First-principles data

At the r²SCAN level, LiZnInP2 [P-4m2] (temperature: 300) shows a lattice thermal conductivity in its best direction at 300 K by the Boltzmann equation in r2SCAN of 15.89 W/(m K), a mean lattice thermal conductivity with one isotope of each element at 300 K by the Boltzmann equation in r2SCAN of 15.63 W/(m K), a share of the heat-carrying phonons' scattering that is by four-phonon collisions at 300 K by the Boltzmann equation in r2SCAN of 9.9 %, a free path beyond which half of the heat is carried at 300 K by the Boltzmann equation in r2SCAN of 266.5 nm, a lattice thermal conductivity along a at 300 K by the Boltzmann equation in r2SCAN of 15.89 W/(m K) and a lattice thermal conductivity along b at 300 K by the Boltzmann equation in r2SCAN of 15.89 W/(m K).